Simulation summary

1. O-vacancy defect in an a-Ga-Zn-O film composition of Ga:Zn = 1:5 (atomic), 150-atom sample no. 4: HISS + transition-state theory with r²SCAN prefactors (remark: a learned potential made the glass; not checked against measurements) log₁₀(D₀ / cm² s⁻¹) for charge state +2, 100–400 °C -0.6